{"compound": "α-cristobalite SiO2 (101) with silanol number αOH = 4.9 nm⁻² (single silanols)", "system": "Sn atom (bonded to 2 Cl, and to O of the surface) of intact adsorbed SnCl2, adsorption density 0.61 nm⁻²", "method": "PBEsol ΔSCF on r2SCAN+rVV10 geometries", "remark": "its lab check passed, but had no case like this; its calibration, in a metal, may not carry over", "BE(Sn 3d5/2) relative to E_vac of the surface prior to adsorption (single-line experimental calibration) [eV]": 492.99}
{"compound": "sapphire (aluminum(III) oxide)", "system": "defect pair of Hf on the Al site and the H interstitial (Hf_Al–H_i), total magnetization (μB): 0 for q = +2, 1 for q = +1, metastable minimum for q = +1", "method": "DD-r2SCAN", "remark": "one charge is never the lowest (negative U); the pair isn't bound at some charges; such values missed their lab check", "Franck–Condon energy EFC in final charge state +2, from the ground-state geometry of initial charge state +1 [eV]": 1.19, "HR factor, q = +2, starting at the q = +1 geometry": 15, "effective harmonic phonon energy of the q = +2 potential energy curve in the +2/+1 configuration coordinate diagram [meV]": 68, "Franck–Condon energy EFC in final charge state +1, from the ground-state geometry of initial charge state +2 [eV]": 1.21, "HR factor, q = +1, starting at the q = +2 geometry": 16, "effective harmonic phonon energy of the q = +1 potential energy curve in the +2/+1 configuration coordinate diagram [meV]": 66}
{"compound": "gold", "space_group": "Fm-3m", "system": "solute Co atoms", "method": "DFT-r2SCAN", "remark": "this method missed its lab check on differences between solutes", "equilibrium activation energy for diffusion by the vacancy mechanism, relative to its most stable site [eV]": 1.02}
{"compound": "near-surface diffusion of O away from the bulk in Al/Ru-terminated RuAl(110)", "system": "θ_O = 10.5 nm⁻² (8 atoms/cell), least-bound atom, IS: lowest minimum at depth 2.15–4.3 Å, FS: lowest subsurface minimum at depth ≤ 2.15 Å, rest of the adlayer still adsorbed", "method": "RPBE + harmonic transition-state theory on rescaled rev-vdW-DF2 geometries and vibrations", "remark": "not checked against measurements", "log₁₀[k(200 °C)/s⁻¹]": 3.7, "log₁₀[k(300 °C)/s⁻¹]": 5.3, "log₁₀[k(400 °C)/s⁻¹]": 6.4}
{"compound": "BaTiO3/BaZrO3 superlattice (perovskite structure, (111) orientation)", "system": "2/2 cation-layer stacking, stress-free", "method": "r2SCAN+rVV10", "remark": "not checked against measurements", "E_form from 0.5 perovskite-type BaTiO3 and 0.5 perovskite-type BaZrO3 [meV per formula unit]": 33.6}
{"compound": "W(110) surface with θ_O = 0.5 ML in threefold hollow sites and (2×1) order", "system": "recoil ejection of W from the surface, kick along the outward normal to W, 10 W-W and 2 W-O bonds to the surface, 1.14 Å below the highest atom, 1.13 nm² cell at 0 K", "method": "DFT-r2SCAN", "mean length of the W-W bonds anchoring it to the surface, before the kick [Å]": 2.91, "average W-O bond length to the surface before the kick [Å]": 2.05, "pre-recoil Bader charge QB of the W that receives the kick [e]": 0.59, "average QTAIM charge of the O atoms directly bonded to it before the impulse [e]": -1.04, "average QTAIM charge of the W atoms directly bonded to it before the impulse [e]": 0.28}
{"compound": "O vacancy with added H and F near the interface of GeO2 on Ge(001)", "system": "distance from interface 1 into the amorphous GeO2: 0.4 Å", "method": "DFT-r2SCAN", "remark": "one site in one model; shallow levels aren't counted", "equilibrium charge state for any Fermi level position in the Ge gap [e]": 0.00}
{"compound": "bare Mo(110)", "system": "band of the antisymmetric deformation of CH3 bonded to two Mo and Pt (the lower in wavenumber of 2 such; one mode per cell) at the reacting site after the step Pt(MeCp)Me3 → Pt(MeCp)Me2* + Me*, 1.1 nm² cell", "method": "DFT-PBEsol", "remark": "not checked against measurements; other bonds also changed, which the equation doesn't show; the product may have lower forms", "infrared band strength per cell for out-of-plane polarisation [km/mol]": 0.8}
{"compound": "(0001) face of beta-Si3N4 with surface densities of 6.0 nm⁻² F and 6.0 nm⁻² NH", "system": "C atom (in C11H13Hf; bonded to 3 H and Hf) of reacted HfCp2Me2 (split into C11H13FHf (with F from the slab, with no bond to the surface) and CH3 (on Si)), adsorption density 0.67 nm⁻²", "method": "r2SCAN ΔSCF on r2SCAN+rVV10 geometries", "remark": "not checked against measurements; other products may be lower", "core-level C 1s binding-energy shift (relative to C bonded to 3 H and Hf in gaseous HfCp2Me2) [eV]": -0.04, "initial-state part of the C 1s shift (relative to C bonded to 3 H and Hf in gaseous HfCp2Me2) [eV]": 0.72, "final-state (screening) part of the C 1s shift (relative to C bonded to 3 H and Hf in gaseous HfCp2Me2) [eV]": -0.76}
{"compound": "O vacancy near the Al2O3/Ga-terminated GaAs(001) interface", "system": "4.7 Å into the amorphous Al2O3 from interface 2, the lower cation-terminated (001) face of GaAs against Al2O3, at a site bonded to 4 Al", "method": "HISS", "remark": "one site in one model; one charge is only metastable; includes a wider rearrangement of the stack; not converged with the cell's size; a lower structure may be missing; the same calculation in HSE06 missed its lab check", "trap energy ET − EV for the +2/+1 transition, with respect to the GaAs valence band [eV]": 1.93}
{"compound": "hydroxylated m-HfO2(-111) (2.3 terminal OH and 2.3 μ-OH per nm²)", "system": "band of the O-H stretch of hydrogen-bonded OH bonded to two Hf (one mode per cell) at the reacting site before the step O-H* + InMe3 → O-InMe2* + CH4, cell area 1.3 nm²", "method": "r2SCAN+rVV10", "remark": "such values missed their lab check in r2SCAN+rVV10; rough for a hydrogen-bonded group", "ν_anh (Morse estimate) [cm-1]": 2813}
{"compound": "GaN(10-10) with coadsorbed NH2 and H, one on each first-layer Ga and N atom, respectively", "system": "Cl atom (bonded to Mo; Cl-Mo 2.32 Å) of intact adsorbed MoO2Cl2, adsorption density 1.01 nm⁻²", "method": "r2SCAN ΔSCF on r2SCAN+rVV10 geometries", "remark": "its lab check passed, but had no case like this", "BE(Cl 2p3/2) relative to E_vac of the surface prior to adsorption (single-line experimental calibration) [eV]": 202.62}
{"compound": "amorphous Ga-Zn mixed oxide with a molar Ga-to-Zn ratio of 5:1", "system": "O atom (bonded to 2 Ga and 1 Zn; 2.56 Å from the defect) at an O vacancy holding one H (charge -1; as H on metal; the missing O was bonded to 3 Ga; nearest metals Ga at 1.9 Å, Ga at 2.0 Å, Ga at 2.5 Å, Ga at 2.9 Å and Zn at 3.0 Å)", "method": "DFT-r2SCAN", "remark": "such values missed their lab check; a learned potential made the glass; metals trap two of the electrons; includes a lasting rearrangement of the glass", "C_Q(¹⁷O) [MHz]": 3.81, "EFG asymmetry parameter η": 0.34}
{"compound": "carborundum", "space_group": "P6_3mc", "system": "struck Si lattice atom, 4H structure, 0 K, supercell of 192 atoms, struck atom 4-fold coordinated by C on one of the symmetry-distinct sites, initial velocity ≈3° from [0001] and 3° from the line to a bonded atom, aimed 0.1 Å wide of the C atom 1.9 Å down the path", "method": "r2SCAN molecular dynamics", "maximum displacement of the primary knock-on atom after a recoil of 11.9 eV [Å]": 0.79, "maximum displacement of the primary knock-on atom after a recoil of 14.3 eV [Å]": 1.10, "maximum displacement of the primary knock-on atom after a recoil of 17.2 eV [Å]": 1.24, "maximum displacement of the primary knock-on atom after a recoil of 20.6 eV [Å]": 1.33, "maximum displacement of the primary knock-on atom after a recoil of 24.8 eV [Å]": 1.38, "maximum displacement of the primary knock-on atom after a recoil of 29.7 eV [Å]": 1.32}
{"compound": "oxygen vacancy in low-density amorphous InGaZnO4 (5.24 g/cm³)", "system": "168-atom supercell, sample 1", "method": "HISS + transition-state theory with r2SCAN prefactors", "remark": "a learned potential made the glass; not checked against measurements; corrected for the glass's own relaxation", "log10(D [cm²/s]) (q = +2, T = 100 °C)": -22.3, "log10(D [cm²/s]) (q = +2, T = 200 °C)": -17.9}
{"compound": "BiSbTe3", "space_group": "P2/m", "system": "Ag on the Sb site (Ag_Sb), ordered alloy, under the most favorable growth conditions for the defect, Δμ_Ag = -0.12 eV and Δμ_Sb = -0.33 eV relative to the elemental phases", "method": "r2SCAN+rVV10 with HSE06 band edges + a hydrogenic model with r2SCAN's band mass", "remark": "an unsure finite-size correction; not checked against measurements", "defect formation energy ΔHD,q (q = 0, EF = EV) [eV]": 0.66, "defect formation energy ΔHD,q (q = -1, EF = EV) [eV]": 0.67}
{"compound": "the aqueous cleavage of the Si-N bond of Si(NH2)(OH)2-NHSiH3 (a cluster model of silicon nitride) by HO2⁻ (keeping its O-O bond)", "system": "3 further explicit waters, etchant at 1 mol/L, an alternative to the lowest path found, associative path", "method": "LC-ωPBE-D3(BJ)/SMD//B3LYP-D4", "remark": "this method missed its lab check; ωB97M-V's Si-N barriers are far below those from measured etch rates", "largest free energy barrier at 25 °C measured from the reactants or any preceding minimum [kJ mol⁻¹]": 53.9}
{"compound": "HNMe2 adsorbed on InP(100)-(2×2), ending in P dimers with one H each", "system": "coverage 0.72 per nm², intact", "method": "HSE06-D3//r2SCAN+rVV10", "remark": "not checked against measurements", "ΔE_ads (negative means binding) [eV]": -0.67}
{"compound": "non-crystalline In–Ga–Zn oxide with [In]:[Ga]:[Zn] = 1:4:1", "system": "Zn atom (bonded to 4 O; to 5 O without the defect; 2.07 Å from the defect) at an O vacancy holding two H (charge 0; as two H on metals; the missing O was bonded to 1 In, 1 Ga and 1 Zn; nearest metals Ga at 1.7 Å, Zn at 2.1 Å, In at 2.3 Å, Ga at 3.3 Å and Ga at 3.7 Å)", "method": "HSE06 on r2SCAN geometries", "remark": "such values missed their lab check; a learned potential made the glass; the sign means little, as η is near 1", "C_Q(⁶⁷Zn) [MHz]": -8.1}
{"compound": "amorphous-state AlOF", "system": "ligand transfer F* + Ga(NMe2)3 → NMe2* + GaF(NMe2)2, which hands NMe2 to a top Al atom (originally bonded to 4 F and 2 O), 1.39 nm² surface cell", "method": "r2SCAN+rVV10", "remark": "not checked against measurements; one site of one small amorphous model; the starting site has a lower form", "adsorption energy of the reactant in the initial state, negative when bound [eV]": -3.47, "reaction energy ΔE = E(separated products) − E(separated reactants) [eV]": 0.02, "reaction energy from the separated reactants to the adsorbed products, before desorption [eV]": -2.10, "product desorption energy [eV]": 2.12}
{"compound": "5-atom Mg nanocluster on the Si(100)-(2×1) surface whose dimer atoms are each terminated by one H", "system": "lowest-energy geometry found, no chemical reaction with the support", "method": "rev-vdW-DF2", "remark": "the same calculation in r2SCAN+rVV10 missed its lab check; the intact adatom is only metastable; a larger cell may hold a lower, longer shape; rests on an intact structure that is metastable against reacting with the surface", "energy released per atom when isolated adatoms aggregate into the cluster (positive if exothermic) [eV]": 0.17, "detachment energy of one atom to an isolated adatom [eV]": 0.23}
{"compound": "wurtzite zinc monoxide", "space_group": "P6_3mc", "system": "defect pair of S on the O site and S on the O site (S_O–S_O), charge +1, spin 1/2, about Cs symmetry, nucleus: Zn with 3 O at 1.94 to 1.95 Å and 1 S at 2.29 Å, 2.29 Å from the atom with the most spin, mean of 2 alike", "method": "DFT-HSE06", "remark": "this charge is never the stable one; the isotropic part lacks core polarization", "isotropic hyperfine coupling constant of ⁶⁷Zn [MHz]": -5.89, "⁶⁷Zn dipolar hyperfine coupling T (A∥ = a_iso + 2T) [MHz]": -0.52}
{"compound": "m-zirconium(IV) oxide", "system": "Bi on the Zr site (Bi_Zr), spin magnetic moments of 1 and 0 μB in charge states 0 and -1, respectively", "method": "r2SCAN + one-dimensional multiphonon theory with HSE06 coupling", "remark": "one charge is never the lowest (negative U); the host also self-traps holes; other routes probably dominate; such values missed their lab check badly, and real capture can be far faster", "hole capture cross section by direct multiphonon emission at room temperature for the defect in charge state -1 [cm²]": 2.6e-17}
{"compound": "gas-phase dissociative ionization e⁻ + SeH(OSiMe3) → Se(OSiMe3) + H⁺ + 2 e⁻", "method": "CCSD(T)//ωB97X-D3(BJ)", "remark": "not checked against measurements", "thermochemical threshold at 0 K [eV]": 16.58}